crystal; system; theory; remark; result
subsurface C_i in W(110); C in its lowest-energy position at depths up to 2.15 Å, 1.8 atoms nm⁻²; r2SCAN+rVV10 on rescaled rev-vdW-DF2 geometries; the same calculation in rev-vdW-DF2 missed its lab check on pure metals; "ΔE_abs of C vs. gas-phase CH4 − 2 H2 (negative = exothermic) 2.32 eV; ΔE relative to on-surface C 1.40 eV"
interstitial N impurity in the subsurface of Ir(211) (stepped); N in its lowest-energy position at depths up to 2.15 Å, 1.4 atoms nm⁻²; rev-vdW-DF2; this method missed its lab check on pure metals; "incorporation energy of N with μ_N = E(NH3) − 3/2 E(H2) (gas-phase molecules, negative when exothermic) 2.46 eV; ΔE relative to on-surface N 2.25 eV"
subsurface N_i in Rh(111); N in its lowest-energy position at depths up to 2.15 Å, 1.8 atoms nm⁻²; r2SCAN+rVV10 on rescaled rev-vdW-DF2 geometries; "the same calculation in rev-vdW-DF2 missed its lab check on pure metals; the slab may have a lower magnetic state"; "incorporation energy of N with μ_N = E(NH3) − 3/2 E(H2) (gas-phase molecules, negative when exothermic) 1.79 eV; ΔE relative to on-surface N 1.38 eV"
subsurface interstitial C under the Al/Sc-terminated Al3Sc(111) surface; 1.1 C atoms/nm², most stable site 2.15 to 4.3 Å deep; r2SCAN+rVV10 on rescaled rev-vdW-DF2 geometries; "the same calculation in rev-vdW-DF2 missed its lab check on pure metals; run without spin, though it may be magnetic"; "ΔE_abs of C vs. gas-phase CH4 − 2 H2 (negative = exothermic) 1.85 eV; ΔE relative to on-surface C -0.09 eV"
subsurface interstitial B under the Si-terminated CoSi2(111) surface; 2.0 B atoms/nm², most stable site 2.58 to 5.16 Å deep; r2SCAN+rVV10 on rescaled rev-vdW-DF2 geometries; "the same calculation in rev-vdW-DF2 missed its lab check on pure metals; the thin clean slab is slightly more stable with its upper planes slid"; "incorporation energy of B with μ_B = E(BH3) − 3/2 E(H2) (gas-phase molecules, negative when exothermic) 1.14 eV; ΔE relative to on-surface B 1.36 eV"
interstitial nitrogen just below the Ni/Si-terminated (111) surface of NiSi; axes b < a < c, 1.3 N atoms/nm², most stable site 2.15 to 4.3 Å deep; BEEF-vdW on rescaled rev-vdW-DF2 geometries; the same calculation in rev-vdW-DF2 missed its lab check on pure metals; "incorporation energy of N with μ_N = E(NH3) − 3/2 E(H2) (gas-phase molecules, negative when exothermic) 2.25 eV; ΔE relative to on-surface N 2.05 eV"
subsurface O_i in Cu(100); most stable subsurface site at depths of 2.15 to 4.3 Å, 1.7 O per nm²; r2SCAN+rVV10 on rescaled rev-vdW-DF2 geometries; the same calculation in rev-vdW-DF2 missed its lab check on pure metals; "energy change on absorbing O from H2O(g) and releasing H2(g) (negative if energetically favourable) 2.38 eV; ΔE relative to on-surface O 2.29 eV"
interstitial nitrogen just below the aluminum-terminated (100) surface of RuAl; N in its lowest-energy position at depths up to 2.15 Å, 1.4 atoms nm⁻²; BEEF-vdW on rescaled rev-vdW-DF2 geometries; the same calculation in rev-vdW-DF2 missed its lab check on pure metals; "incorporation energy of N with μ_N = E(NH3) − 3/2 E(H2) (gas-phase molecules, negative when exothermic) 2.28 eV; ΔE relative to on-surface N 1.96 eV"
interstitial oxygen just below the silicon-terminated (10-12) surface of TaSi2; most stable subsurface site at depths of 2.15 to 4.3 Å, 1.0 O per nm²; BEEF-vdW on rescaled rev-vdW-DF2 geometries; the same calculation in rev-vdW-DF2 missed its lab check on pure metals; "energy change on absorbing O from H2O(g) and releasing H2(g) (negative if energetically favourable) 1.85 eV; ΔE relative to on-surface O 3.25 eV"
Si-terminated tetragonal WSi2(112) with subsurface interstitial O; O in its lowest-energy position at depths up to 2.15 Å, 1.2 atoms nm⁻²; rev-vdW-DF2; "this method missed its lab check on pure metals; a host atom moved far off its site"; "energy change on absorbing O from H2O(g) and releasing H2(g) (negative if energetically favourable) 1.61 eV; ΔE relative to on-surface O 2.64 eV"
subsurface interstitial O under the ferromagnetic Ni(111) surface; most stable subsurface site at depths of 2.15 to 4.3 Å, 2.1 O per nm²; RPBE on rescaled rev-vdW-DF2 geometries; the same calculation in rev-vdW-DF2 missed its lab check on pure metals; "energy change on absorbing O from H2O(g) and releasing H2(g) (negative if energetically favourable) 3.18 eV; ΔE relative to on-surface O 2.91 eV"
subsurface carbon occupying an interstitial position in Si-terminated C54-type TiSi2(111); axes a < b < c, 1.5 C atoms/nm², most stable site 2.15 to 4.3 Å deep; BEEF-vdW on rescaled rev-vdW-DF2 geometries; "the same calculation in rev-vdW-DF2 missed its lab check on pure metals; the clean surface is partly reconstructed"; ΔE_abs of C vs. gas-phase CH4 − 2 H2 (negative = exothermic) 3.11 eV
subsurface interstitial N under the Ru(10-10) surface; 1.4 N atoms/nm², most stable site up to 2.15 Å deep; BEEF-vdW on rescaled rev-vdW-DF2 geometries; the same calculation in rev-vdW-DF2 missed its lab check on pure metals; "incorporation energy of N with μ_N = E(NH3) − 3/2 E(H2) (gas-phase molecules, negative when exothermic) 1.85 eV; ΔE relative to on-surface N 1.56 eV"
subsurface interstitial F under the stepped Mo(321) surface; 1.8 F atoms/nm², most stable site 2.15 to 4.3 Å deep; rev-vdW-DF2; this method missed its lab check on pure metals; "ΔE_abs(F) vs. HF(g) − ½ H2(g) (< 0 exothermic) 3.98 eV; ΔE relative to on-surface F 5.94 eV"
subsurface O_i in Pd(111); most stable subsurface site at depths of 2.15 to 4.3 Å, 1.7 O per nm²; BEEF-vdW on rescaled rev-vdW-DF2 geometries; the same calculation in rev-vdW-DF2 missed its lab check on pure metals; "energy change on absorbing O from H2O(g) and releasing H2(g) (negative if energetically favourable) 2.96 eV; ΔE relative to on-surface O 1.81 eV"
subsurface F_i in Al(111); most stable subsurface site at depths of 2.15 to 4.3 Å, 2.0 F per nm²; BEEF-vdW on rescaled rev-vdW-DF2 geometries; the same calculation in rev-vdW-DF2 missed its lab check on pure metals; ΔE_abs(F) vs. HF(g) − ½ H2(g) (< 0 exothermic) 0.41 eV